First-principles data

Formula  System  Method  Remark  Nuclear quadrupole interaction constant C_Q(¹¹⁵In) [MHz]  Asymmetry parameter of the nuclear quadrupole interaction
amorphous InGaZnO4 (cooled at 270 K/ps)  In atom (bonded to 5 O; 2.97 Å from the defect) at an O vacancy holding one H (charge -1; as H on metal; the missing O was bonded to 2 In and 2 Ga; nearest metals Ga at 2.1 Å, In at 2.4 Å, Ga at 2.4 Å, In at 2.8 Å and In at 3.2 Å)  r²SCAN  such values missed their lab check, which had only other elements; a learned potential made the glass; it may ionize in a larger cell; metals trap two of the electrons, and in HSE06 such forms are almost never as stable as charge +1; includes a lasting rearrangement of the glass  223  0.84